Crystal; Case; Method; Remark; F(adsorbate)-Pt(surface) bond distance [angstrom]; Vertical distance above the highest heavy atom of the adsorbate-free surface [angstrom]
clean Pt(111); "F atom (bonded to Pt of the surface; one of 2 alike) of reacted F2 (split into 2 × F (on Pt)), coverage 0.94 per nm²"; r²SCAN+rVV10; other products may be lower; 1.94; 2.0